DFT results

monoclinic ordered Hf0.5Zr0.5NbS4 in #12 by PET-OMAD-S (machine-learned potential) → polycrystalline shear modulus in the Voigt-Reuss-Hill approximation 29.35 GPa, Hill-averaged Young's modulus 73.25 GPa, Poisson's ratio (Voigt–Reuss–Hill average) 0.248, longitudinal acoustic velocity (polycrystalline average) 4.237 km/s, shear sound speed (polycrystalline) 2.454 km/s, elastic-constant Debye temperature T_D 297.7 K